ordered Cd₀.₂₅Zn₀.₇₅Se (P4̄m2), (001) face, half a layer of Zn termination above Se, Zn, Se and Zn, from the bulk band edges
functional: DFT-HSE06
electron affinity: 3.87 eV

Os₂Mg₄LiH₁₃ (P6₃/mmc), H interstitial, equilibrated with the crystal's decomposition phases
functional: r2SCAN with HSE06 band edges
formation energy with Fermi level at valence band top (charge +1): -1.44 eV
formation energy with Fermi level at valence band top (charge -1): 4.34 eV

calcite-type InBO3 (R-3c), In vacancy
functional: r2SCAN with HSE06 band edges
remark: further charges may be stable
zero phonon line (electron capture at charge -2): 2.02 eV
relaxation energy (electron capture at charge -2): 1.31 eV
mean phonon energy (electron capture at charge -2): 91 meV
lower bound on the Huang Rhys factor (electron capture at charge -2): 14.4
classical barrier to nonradiative capture (electron capture at charge -2): 0.10 eV

3R-ScAgO₂, Cl replacing O, equilibrated with the crystal's decomposition phases
functional: r2SCAN with HSE06 band edges
remark: further charges may be stable
formation energy with Fermi level in mid gap: 2.99 eV

stephanite (Ag₅SbS₄), S vacancy, under growth conditions most conducive to the defect, on the 4a site at (0, 0.03, 0.65)
functional: r2SCAN with HSE06 band edges
remark: further charges may be stable; From another starting structure this defect rearranged the whole cell, so a lower form exists, its energies are upper limits, and its levels may be wrong
formation energy with Fermi level at valence band top (charge +2): 0.24 eV
formation energy with Fermi level at valence band top (charge 0): 0.93 eV

Cu₂BaO₃ (Cmmm), (111) face, O termination above Cu
functional: DFT-r2SCAN
moment within spheres of topmost atoms (Cu): 0.36 μB

AlIrTiMg (F4̄3m), (111) face, half a layer of Mg termination above Ti
functional: DFT-r2SCAN
work function: 3.56 eV

BaGaBO₃F₂ (P6₃/m), Ba vacancy
functional: r2SCAN with HSE06 band edges
zero phonon line (electron capture at charge -1): 5.16 eV
relaxation energy (electron capture at charge -1): 1.47 eV
mean phonon energy (electron capture at charge -1): 86 meV
lower bound on the Huang Rhys factor (electron capture at charge -1): 17.1
classical barrier to nonradiative capture (electron capture at charge -1): 2.31 eV
emission peak if radiative (electron capture at charge -1): 3.69 eV

bridgmanite (MgSiO3) (Pnma), (001) surface, ending in 2 O over O, from the bulk band edges
functional: DFT-HSE06
electron affinity: 0.39 eV

larnite (Ca₂SiO₄), Ca interstitial
functional: r2SCAN with HSE06 band edges
transition level above valence band (+2/0): 5.31 eV
transition level below conduction band (+2/0): 1.33 eV

VUCsO₆ (P2₁/c), (100) face, Cs termination above O, from the bulk band edges
functional: DFT-r2SCAN
ionization energy: 5.49 eV

Sc₂BaSi₃O₁₀ (P2₁/m), Ba antisite on the Sc site
functional: r2SCAN with HSE06 band edges
remark: further charges may be stable
unpaired electrons (charge 0): 1
unpaired electrons (charge -1): 0.00